{"compound": "4H-SiC", "space_group": "P63mc", "system": "pair made of nitrogen substituting for carbon and oxygen substituting for carbon, hk configuration on the C sublattice, M = 1 μB (q = 0) and 0 μB (q = -1), metastable geometry in the -1 charge state", "method": "r2SCAN + one-dimensional multiphonon theory with HSE06 coupling", "remark": "one charge is never the lowest (negative U); one charge would lose its carrier to a band; such values missed their lab check badly, and real capture can be far faster", "direct multiphonon electron capture cross-section at room temperature, charge state 0 [cm²]": 7.7e-18}
{"compound": "InGaZnO4", "space_group": "P2/m", "system": "pair made of hafnium substituting for indium and fluorine in an interstitial position, cation-ordered model, 6-fold O-coordinated In site, mean neighbour distance 2.19 Å, spin moment 1 μB at charge +1 and 0 μB at charge 0, higher-energy local minimum at charge 0", "method": "HISS + one-dimensional multiphonon theory with HSE06 coupling", "remark": "other routes probably dominate; such values missed their lab check badly, and real capture can be far faster", "direct multiphonon electron capture cross-section at room temperature, charge state +1 [cm²]": 2.5e-16}
{"compound": "c-Si", "system": "substitutional iridium, net magnetization 1 μB (q = 0), 0 μB (q = -1)", "method": "DD-r2SCAN + one-dimensional multiphonon theory with HSE06 coupling", "remark": "from an extrapolated curve; such values missed their lab check badly, and real capture can be far faster", "direct multiphonon electron capture cross-section at room temperature, charge state 0 [cm²]": 3.9e-15}
{"compound": "wurtzite AlN", "system": "silver substituting for aluminum, net magnetization 3 μB (q = +1), 2 μB (q = 0)", "method": "r2SCAN + one-dimensional multiphonon theory with HSE06 coupling", "remark": "such values missed their lab check badly, and real capture can be far faster", "σp(T = 300 K) for direct multiphonon capture of a hole at a defect of charge 0 [cm²]": 1.8e-16}
{"compound": "alpha-GaN", "system": "pair made of lithium substituting for gallium and zinc substituting for gallium, overall spin moment 1 μB when the defect charge is 0, 2 μB when it is -1, metastable arrangement when it is -1", "method": "HISS + one-dimensional multiphonon theory with HSE06 coupling", "remark": "such values missed their lab check badly, and real capture can be far faster", "direct multiphonon electron capture cross-section at room temperature, charge state 0 [cm²]": 3.3e-14}
{"compound": "corundum (Al2O3)", "system": "lead substituting for aluminum, net magnetization 0 μB (q = +1), 1 μB (q = 0)", "method": "HISS + one-dimensional multiphonon theory with HSE06 coupling", "remark": "other routes probably dominate; such values missed their lab check badly, and real capture can be far faster", "direct multiphonon electron capture cross-section at room temperature, charge state +1 [cm²]": 9.6e-23}
{"compound": "tetragonal SrTiO3", "system": "nickel substituting for titanium, net magnetization 0 μB (q = 0), 1 μB (q = -1)", "method": "r2SCAN + one-dimensional multiphonon theory with HSE06 coupling", "remark": "one charge is never the lowest (negative U); depends on the cell's size; may include a distortion of the host itself; from an extrapolated curve; other routes probably dominate; such values missed their lab check badly, and real capture can be far faster", "direct multiphonon electron capture cross-section at room temperature, charge state 0 [cm²]": 8.7e-19}
{"compound": "bixbyite In2O3", "system": "pair made of tin substituting for indium and an indium-site vacancy, In sites: CN = 6 to O, d_avg = 2.18 Å, and CN = 6 to O, d_avg = 2.19 Å, M = 2 μB (q = +2), 1 μB (q = +1)", "method": "HISS + one-dimensional multiphonon theory with HSE06 coupling", "remark": "other routes probably dominate; depends on where the coupling is taken; such values missed their lab check badly, and real capture can be far faster", "direct multiphonon electron capture cross-section at room temperature, charge state +2 [cm²]": 4.3e-17}
{"compound": "MgO", "space_group": "Fm-3m", "system": "carbon substituting for oxygen, overall spin moment 1 μB when the defect charge is +3, 2 μB when it is +2, metastable arrangement when it is +2", "method": "DD-r2SCAN + one-dimensional multiphonon theory with HSE06 coupling", "remark": "it has rearranged away from the named sites; one charge is never the lowest (negative U); from an extrapolated curve; such values missed their lab check badly, and real capture can be far faster", "direct multiphonon electron capture cross-section at room temperature, charge state +3 [cm²]": 3.2e-18}
{"compound": "alpha-quartz SiO2", "space_group": "P3221", "system": "As on Si's site next to C on O's site, net spin 0 μB at charge +1 and 1 μB at charge 0", "method": "HSE06 + one-dimensional multiphonon theory", "remark": "it has rearranged away from the named sites; the same atoms are lower as another defect; depends on where the coupling is taken; such values missed their lab check badly, and real capture can be far faster", "σp(T = 300 K) for direct multiphonon capture of a hole at a defect of charge 0 [cm²]": 3.9e-21, "σp(T = 150 K) for direct multiphonon capture of a hole at a defect of charge 0 [cm²]": 1.9e-21, "σp(T = 450 K) for direct multiphonon capture of a hole at a defect of charge 0 [cm²]": 1.1e-20, "direct multiphonon hole capture coefficient at room temperature for the defect in charge state 0 [cm³/s]": 2.2e-14, "activation energy of the hole capture cross section near 300 K for charge state 0 [eV]": 0.05}
{"compound": "BN", "space_group": "F-43m", "system": "manganese substituting for boron, net magnetization 2 μB (q = +2), 1 μB (q = +1)", "method": "DD-r2SCAN + one-dimensional multiphonon theory with HSE06 coupling", "remark": "other routes probably dominate; such values missed their lab check badly, and real capture can be far faster", "σp(T = 300 K) for direct multiphonon capture of a hole at a defect of charge +1 [cm²]": 1.2e-22}
{"compound": "CaF2", "space_group": "Fm-3m", "system": "yttrium substituting for calcium, overall spin moment 1 μB when the defect charge is 0, 0 μB when it is -1, metastable arrangement when it is -1", "method": "HISS + one-dimensional multiphonon theory with HSE06 coupling", "remark": "one charge is never the lowest (negative U); one charge would lose its carrier to a band; such values missed their lab check badly, and real capture can be far faster", "direct multiphonon electron capture cross-section at room temperature, charge state 0 [cm²]": 6.9e-20}
{"compound": "monoclinic ZrO2", "space_group": "P21/c", "system": "interstitial C, net spin 1 μB at charge -1 and 0 μB at charge -2, in a metastable form at charge -1", "method": "HSE06 + one-dimensional multiphonon theory", "remark": "one charge is never the lowest (negative U); depends on where the coupling is taken; such values missed their lab check badly, and real capture can be far faster", "direct multiphonon electron capture cross-section at room temperature, charge state -1 [cm²]": 9.5e-19, "direct multiphonon electron capture cross-section at 150 K, charge state -1 [cm²]": 8.3e-20, "direct multiphonon electron capture cross-section at 450 K, charge state -1 [cm²]": 4.7e-18, "Cn (300 K, direct multiphonon capture, defect charge q = -1 before capture) [cm³/s]": 6.3e-12, "local Arrhenius activation energy of the electron-capture cross-section σn at about 300 K, trap charge -1 before capture [eV]": 0.10}
{"compound": "monoclinic HfO2", "system": "pair made of yttrium substituting for hafnium and an oxygen-site vacancy, 3-coordinate O site, mean O–Hf bond length 2.08 Å, spin-only moments 1 μB (charge 0) and 0 μB (charge -1)", "method": "DD-r2SCAN + one-dimensional multiphonon theory with HSE06 coupling", "remark": "other routes probably dominate; depends on where the coupling is taken; such values missed their lab check badly, and real capture can be far faster", "direct multiphonon electron capture cross-section at room temperature, charge state 0 [cm²]": 2.1e-17}
{"compound": "HfZrO4", "space_group": "Pc", "system": "Sc on Hf's site next to interstitial H, net spin 0 μB at charge 0 and 1 μB at charge -1", "method": "HSE06 + one-dimensional multiphonon theory", "remark": "one charge is never the lowest (negative U); from an extrapolated curve; such values missed their lab check badly, and real capture can be far faster", "direct multiphonon electron capture cross-section at room temperature, charge state 0 [cm²]": 3.4e-16, "direct multiphonon electron capture cross-section at 150 K, charge state 0 [cm²]": 9e-17, "direct multiphonon electron capture cross-section at 450 K, charge state 0 [cm²]": 7.8e-16, "Cn (300 K, direct multiphonon capture, defect charge q = 0 before capture) [cm³/s]": 2.9e-09, "local Arrhenius activation energy of the electron-capture cross-section σn at about 300 K, trap charge 0 before capture [eV]": 0.06}
{"compound": "rhombohedral perovskite LaAlO3", "system": "aluminum-site vacancy, net magnetization 1 μB (q = -2), 0 μB (q = -3)", "method": "HSE06 + one-dimensional multiphonon theory", "remark": "one charge is never the lowest (negative U); the carrier changes its orbital on the way; from an extrapolated curve; near or past the s-wave limit, so it only shows fast capture; such values missed their lab check badly, and real capture can be far faster", "σp(T = 300 K) for direct multiphonon capture of a hole at a defect of charge -3 [cm²]": 1.9e-13, "σp(T = 150 K) for direct multiphonon capture of a hole at a defect of charge -3 [cm²]": 4.3e-13, "σp(T = 450 K) for direct multiphonon capture of a hole at a defect of charge -3 [cm²]": 1.1e-13, "direct multiphonon hole capture coefficient at room temperature for the defect in charge state -3 [cm³/s]": 1.4e-06, "activation energy of the hole capture cross section near 300 K for charge state -3 [eV]": -0.03}
{"compound": "zircon (ZrSiO4)", "system": "oxygen-site vacancy, net magnetization 0 μB (q = +2), 1 μB (q = +1)", "method": "HSE06 + one-dimensional multiphonon theory", "remark": "one charge is never the lowest (negative U); one vibration describes it poorly; other routes probably dominate; such values missed their lab check badly, and real capture can be far faster", "σp(T = 300 K) for direct multiphonon capture of a hole at a defect of charge +1 [cm²]": 9.4e-24, "σp(T = 450 K) for direct multiphonon capture of a hole at a defect of charge +1 [cm²]": 6.5e-23, "direct multiphonon hole capture coefficient at room temperature for the defect in charge state +1 [cm³/s]": 5.6e-17, "activation energy of the hole capture cross section near 300 K for charge state +1 [eV]": 0.12}
{"compound": "zinc blende GaAs", "system": "pair made of sulfur substituting for arsenic and hydrogen in an interstitial position, overall spin moment 0 μB when the defect charge is +2, 1 μB when it is +1, metastable arrangement when it is +2", "method": "HSE06 + one-dimensional multiphonon theory", "remark": "one charge is never the lowest (negative U); the pair isn't bound at some charges; depends on where the coupling is taken; such values missed their lab check badly, and real capture can be far faster", "σp(T = 300 K) for direct multiphonon capture of a hole at a defect of charge +1 [cm²]": 9.1e-17, "σp(T = 150 K) for direct multiphonon capture of a hole at a defect of charge +1 [cm²]": 3.6e-17, "σp(T = 450 K) for direct multiphonon capture of a hole at a defect of charge +1 [cm²]": 1.2e-16, "direct multiphonon hole capture coefficient at room temperature for the defect in charge state +1 [cm³/s]": 1.4e-09, "activation energy of the hole capture cross section near 300 K for charge state +1 [eV]": 0.02}
{"compound": "β-Si3N4", "system": "pair made of carbon substituting for silicon and titanium substituting for silicon, overall spin moment 1 μB when the defect charge is +1, 0 μB when it is 0, metastable arrangement when it is 0", "method": "DD-r2SCAN + one-dimensional multiphonon theory with HSE06 coupling", "remark": "such values missed their lab check badly, and real capture can be far faster", "σp(T = 300 K) for direct multiphonon capture of a hole at a defect of charge 0 [cm²]": 4.4e-16}
{"compound": "cubic diamond (C)", "system": "pair made of substitutional aluminum and hydrogen in an interstitial position, net magnetization 1 μB (q = -1), 0 μB (q = -2)", "method": "HSE06 + one-dimensional multiphonon theory", "remark": "the pair isn't bound at some charges; such values missed their lab check badly, and real capture can be far faster", "direct multiphonon electron capture cross-section at room temperature, charge state -1 [cm²]": 4.6e-19, "direct multiphonon electron capture cross-section at 150 K, charge state -1 [cm²]": 4.9e-20, "direct multiphonon electron capture cross-section at 450 K, charge state -1 [cm²]": 1.3e-18, "Cn (300 K, direct multiphonon capture, defect charge q = -1 before capture) [cm³/s]": 7.7e-12, "local Arrhenius activation energy of the electron-capture cross-section σn at about 300 K, trap charge -1 before capture [eV]": 0.07}
{"compound": "wurtzite ZnO", "space_group": "P63mc", "system": "phosphorus substituting for oxygen, net magnetization 1 μB (q = +4), 0 μB (q = +3)", "method": "HISS + one-dimensional multiphonon theory with HSE06 coupling", "remark": "it has rearranged away from the named sites; one charge is never the lowest (negative U); the same atoms are lower as another defect; an unsure charge correction; one vibration describes it poorly; from an extrapolated curve; depends on where the coupling is taken; such values missed their lab check badly, and real capture can be far faster", "direct multiphonon electron capture cross-section at room temperature, charge state +4 [cm²]": 2.9e-15}
{"compound": "rutile TiO2", "space_group": "P42/mnm", "system": "aluminum substituting for titanium, net magnetization 2 μB (q = +1), 1 μB (q = 0)", "method": "HISS + one-dimensional multiphonon theory with HSE06 coupling", "remark": "depends on the cell's size; the host also self-traps holes; from an extrapolated curve; such values missed their lab check badly, and real capture can be far faster", "σp(T = 300 K) for direct multiphonon capture of a hole at a defect of charge 0 [cm²]": 1.7e-15}
{"compound": "monoclinic Ga2O3", "system": "pair made of titanium substituting for gallium and hydrogen in an interstitial position, 6-fold O-coordinated Ga site, mean distance 2.00 Å, total magnetic moment 0 μB for q = +2 and 1 μB for q = +1, metastable configuration for q = +1", "method": "HSE06 + one-dimensional multiphonon theory", "remark": "the pair isn't bound at some charges; other routes probably dominate; such values missed their lab check badly, and real capture can be far faster", "direct multiphonon electron capture cross-section at room temperature, charge state +2 [cm²]": 2.9e-16, "direct multiphonon electron capture cross-section at 150 K, charge state +2 [cm²]": 6.3e-16, "direct multiphonon electron capture cross-section at 450 K, charge state +2 [cm²]": 1.7e-16, "Cn (300 K, direct multiphonon capture, defect charge q = +2 before capture) [cm³/s]": 6.5e-09, "local Arrhenius activation energy of the electron-capture cross-section σn at about 300 K, trap charge +2 before capture [eV]": -0.03}
{"compound": "zinc blende InP", "space_group": "F-43m", "system": "palladium substituting for indium, net magnetization 2 μB (q = -1), 1 μB (q = -2)", "method": "DD-r2SCAN + one-dimensional multiphonon theory with HSE06 coupling", "remark": "the spin is unsure; from an extrapolated curve; other routes probably dominate; such values missed their lab check badly, and real capture can be far faster", "direct multiphonon electron capture cross-section at room temperature, charge state -1 [cm²]": 5.2e-20}